Formula & Space group & System & Functional & Remark & Result \\
\hline
monoclinic HfO$_2$ & - & interstitial carbon atom (C$_{i}$), charge +1, C1 symmetry, local vibrational mode: the highest of 2 & DFT (r2SCAN) & - & fraction of the mode's kinetic energy localized on the defect's C atom 0.70; squared amplitude of the normalised mass-weighted eigenvector on one O atom at a distance of 1.42 Å from the defect C 0.17; squared amplitude of the normalised mass-weighted eigenvector on one O atom at a distance of 1.43 Å from the defect C 0.13 \\
beta-Si$_3$N$_4$ & - & germanium dopant on a silicon site next to antisite silicon on the nitrogen sublattice (Ge$_{Si}$–Si$_{N}$), charge +3, Cs symmetry, local vibrational mode: the highest of 4, mainly a stretch of N-Si & DFT (r2SCAN) & may lie within the host's longitudinal optical band & squared amplitude of the normalised mass-weighted eigenvector on one N atom at a distance of 1.66 Å from the defect Si 0.66; fraction of the mode's kinetic energy localized on the defect's Si atom 0.13 \\
monoclinic ZrO$_2$ & P2$_1$/c & oxygen vacancy defect next to an interstitial hydrogen atom (Vac$_{O}$–H$_{i}$), charge +1, at a 3-fold site of O, C1 symmetry, local vibrational mode: the highest of 2 & DFT (r2SCAN) & the H fills the vacancy & fraction of the mode's kinetic energy localized on the defect's H atom 0.98 \\
4H-SiC & - & antisite carbon on the silicon sublattice next to an interstitial hydrogen atom (C$_{Si}$–H$_{i}$), 4H polytype, charge 0, Cs symmetry, local vibrational mode: the 5th highest of 5, mostly of atoms other than the defect's H and C, in a phonon gap & DFT (r2SCAN) & - & mode KE fraction on one C (1.10 Å from defect H) 0.47; squared amplitude of the normalised mass-weighted eigenvector on a nearby Si atom (highest value among 3 such atoms) 0.07; mode kinetic energy fraction on the 2nd-largest contributor of 3 nearby Si atoms 0.07; fraction of the mode's kinetic energy on a nearby Si atom (3rd largest contribution among 3 such atoms) 0.06; fraction of the mode's kinetic energy localized on the defect's H atom 0.04; fraction of the mode's kinetic energy localized on the defect's C atom 0.03 \\
Ge & - & interstitial oxygen atom (O$_{i}$), at the measured lattice, charge 0, C1 but nearly C2 symmetry, local vibrational mode: the highest of 2, an asymmetric Ge-O-Ge stretch & DFT (r2SCAN) & - & fraction of the mode's kinetic energy localized on the defect's O atom 0.91; mode KE fraction on one Ge at 1.77 Å from defect O (higher of 2 values) 0.04; squared amplitude of the normalised mass-weighted eigenvector on a Ge atom 1.77 Å from the defect O, smaller of 2 such values 0.04; angle between ⟨111⟩ and the displacement of the defect O atom 0 degrees \\
alpha-quartz SiO2 & P3221 & F on O's site next to a vacancy of Si, charge -1, C1 symmetry, local vibrational mode: the 2nd highest of 2, mainly a stretch of Si-F, in a phonon gap & DFT (r2SCAN) & - & fraction of the mode's kinetic energy localized on the defect's F atom 0.50; mode KE fraction on one Si (1.57 Å from defect F) 0.40; tilt of the defect F atom's oscillation direction away from the c-axis 66 degrees \\
cubic In$_2$O$_3$ & - & carbon dopant on an oxygen site next to a nitrogen dopant on an oxygen site (C$_{O}$–N$_{O}$), charge +3, C1 symmetry, local vibrational mode: the highest of 7, shared by the defect's C and N & DFT (r2SCAN) & - & fraction of the mode's kinetic energy localized on the defect's C atom 0.67; fraction of the mode's kinetic energy localized on the defect's N atom 0.32; angle between ⟨111⟩ and the displacement of the defect C atom 14 degrees \\
CuAu-I ordered In$_{0.5}$Ga$_{0.5}$As & - & arsenic vacancy defect next to an interstitial hydrogen atom (Vac$_{As}$–H$_{i}$), In and Ga in alternate (001) planes (the real alloy is mostly random), charge 0, Cs symmetry, local vibrational mode: the 2nd highest of 3, a bend or wag of H across its bond to Ga & DFT (r2SCAN) & the structure may be metastable in r2SCAN; less sure, as it changed much in a smaller cell & fraction of the mode's kinetic energy localized on the defect's H atom 0.97; tilt of the defect H atom's oscillation direction away from the c-axis 90 degrees \\
beta-Ga$_2$O$_3$ & C2/m & nitrogen dopant on an oxygen site (N$_{O}$), charge -1, at a 4-fold site of O, Cs symmetry, local vibrational mode: the only one, mainly a stretch of Ga-N & DFT (r2SCAN) & may lie within the host's longitudinal optical band & fraction of the mode's kinetic energy localized on the defect's N atom 0.74; mode KE fraction on one nearby O 0.11; mode KE fraction on one Ga (1.85 Å from defect N) 0.04 \\
InGaZnO4 & P2/m & interstitial N, Ga and Zn ordered in rows, charge +3, C1 symmetry, local vibrational mode: the 2nd highest of 3 found about its light atoms, mainly a stretch of O-N & DFT (r2SCAN) & further local modes may be missing & fraction of the mode's kinetic energy localized on the defect's N atom 0.65; squared amplitude of the normalised mass-weighted eigenvector on one O atom at a distance of 1.28 Å from the defect N 0.33; squared amplitude of the normalised mass-weighted eigenvector on one O atom at a distance of 1.25 Å from the defect N 0.02 \\
Si & - & interstitial carbon atom next to an interstitial hydrogen atom (C$_{i}$–H$_{i}$), charge +1, Cs symmetry, local vibrational mode: the 5th highest of 7 & DFT (r2SCAN) & - & fraction of the mode's kinetic energy localized on the defect's C atom 0.74; mode KE fraction on one Si at 1.92 Å from defect C (higher of 2 values) 0.11; squared amplitude of the normalised mass-weighted eigenvector on a Si atom 1.92 Å from the defect C, smaller of 2 such values 0.10; fraction of the mode's kinetic energy localized on the defect's H atom 0.04; angle between ⟨110⟩ and the displacement of the defect C atom 0 degrees \\
α-Al2O3 & R-3c & C on Al's site next to a vacancy of O, charge +1, C1 symmetry, local vibrational mode: the highest of 2, mainly a stretch of O-C & DFT (r2SCAN) & - & fraction of the mode's kinetic energy localized on the defect's C atom 0.60; squared amplitude of the normalised mass-weighted eigenvector on one O atom at a distance of 1.33 Å from the defect C 0.31; squared amplitude of the normalised mass-weighted eigenvector on one O atom at a distance of 1.35 Å from the defect C 0.06; tilt of the defect C atom's oscillation direction away from the c-axis 89 degrees \\